Computed values

Compound; Space group; Case; measured; Functional; Remark; Result
SnSi5; R32; on the lattice of GeSi5; -; r²SCAN; -; "elastic constant C33 243.6 GPa; elastic constant C44 43.85 GPa; Poisson's ratio (Hill average) 0.276; longitudinal speed of sound in a polycrystal 7.394 km/s; transverse speed of sound in a polycrystal 4.112 km/s; elastic Debye temperature 498.3 K"
NbWMn4; P-3m1; +1% biaxial strain in the (0001) plane; -; HSE06; -; "energy relative to the unstrained cell 3.713 meV/atom; mean in-plane stress, positive in tension 4.734 GPa"
hexagonal Mn3Ge; P63/mmc; +0.75% uniaxial strain along [0001]; unstrained Mn3Ge (D0_19, P63/mmc): a = 5.347 Å (composition Mn3.4Ge); r²SCAN; -; "lattice constant a 5.454 Å; lattice constant c 4.416 Å; density 6.934 g/cm³; mean distance to the nearest neighbour 2.695 Å; shortest distance from Mn to its first shell of neighbours 2.693 Å; longest distance from Mn to its first shell of neighbours 2.760 Å"
LiLa2AuO2Te2; P-4m2; -; -; TM; -; energy of formation -2.1 eV/atom
NbSnSi6C4Ge4; Amm2; -; -; rSCAN; doubtful: it includes the strain energy of another functional's geometry; energy of formation 0.3 eV/atom
LiBa4TaNb2O12; I4/mmm; -; -; MS1; doubtful: it includes the strain energy of another functional's geometry; energy of formation -3.0 eV/atom
Fe2Co2Ni; R3m; -1.2% biaxial strain in the (0001) plane; -; SevenNet-l3i5 (machine-learned potential); -; volume 11 Å³/atom
PbMg2Se2Te; Immm; -; -; mTASK; -; mean electron mass 0.15 m_e
TiPtO4; Cmmm; -; -; r²SCAN+D3(BJ); -; "median energy of the optical transitions 4.785 eV; energy relative to the Imm2 structure -7.84 meV/atom"
Au2HgSiSSe3; Cm; -; -; HSE06; doubtful: it relaxed to a cell whose proportions differ from the given one's by over 8%; "theoretical smallest direct gap 1.631 eV; hole mass (harmonic mean over directions) 0.497 m_e"
Ru3Co4Ni; Pm; -; -; PBEsol; -; mean distance from the Ru site to its 12 nearest neighbours 2.551 Å
Ni3Si4; C2/m; +1.2% biaxial strain in the (010) plane; -; PBEsol; -; volume 13 Å³/atom
MnFe2Pb3; Cmmm; -; -; PET-OMat-S (machine-learned potential); -; lowest optical phonon at the zone centre (negative if imaginary) 27.78 cm⁻¹
NbW2CN2; Amm2; -1% uniaxial strain along [100]; -; SCAN; -; density of states within about 0.2 eV of the Fermi level 0.303 states/eV per atom
ZrVSe4; P2/m; -; -; vdW-DF-C09; -; "density of states within about 0.2 eV of the Fermi level 0.603 states/eV per atom; spin polarisation near the Fermi level 81.81 %; largest spin moment on one atom 1.251 μB"
Ti2Rh; I4/mmm; -; -; PBEsol; -; volume 15 Å³/atom
Pb5SnS3Te3; P3m1; +1.2% uniaxial strain along [0001]; -; PET-OMAD-S (machine-learned potential); -; "energy relative to the unstrained cell 0.345 meV/atom; uniaxial stress, positive in tension 0.331 GPa"
Hg2GeTe4; I-4; -1% biaxial strain in the (100) plane; -; GAM; -; volume 37 Å³/atom
MnGa2SbO8; Cmmm; at 5 GPa; -; r²SCAN; -; volume 10 Å³/atom
Na2MgCuF6; R3; -; -; r²SCAN; -; energy of formation -2.9 eV/atom
K2SI3Br3; Fmm2; +1.6% biaxial strain in the (001) plane; -; r²SCAN+D3(BJ); doubtful; hole mass (harmonic mean over directions) 0.843 m_e
Lu2ZnNi2; Immm; -; -; BLYP; -; theoretical band gap 0.0 eV
MgSc2SiN4; I-42m; -; -; DSH; -; theoretical smallest direct gap 4.637 eV
Ti3B2O; Immm; -; -; r²SCAN-L; -; density of states within about 0.4 eV of the Fermi level 0.245 states/eV per atom
EuCu; P63/mmc; -; -; HSEsol; -; volume 29 Å³/atom
Cd8SeTe7; Pmm2; -; -; LDA; -; mean electron mass 0.05 m_e
BaAgN; C2/c; -1.2% uniaxial strain along [010]; -; PBEsol; -; volume 22 Å³/atom
Co2Mn3; C2/m; -; -; AM05; not the ground state; "density of states within about 0.2 eV of the Fermi level 1.504 states/eV per atom; largest spin moment on one atom 0.000 μB"
LiAlSnPbO6; R3; -; -; LDA; -; volume 11 Å³/atom
HfZrTiTe6; Cm; +2% uniaxial strain along [010]; -; TPSS; -; density of states within about 0.2 eV of the Fermi level 0.346 states/eV per atom
V3Ru2; C2/m; -; -; MACE-MPA-0 (machine-learned potential); -; energy of formation -0.3 eV/atom
VW3O8; Pmmn; -; -; r²SCAN; -; energy of formation -2.2 eV/atom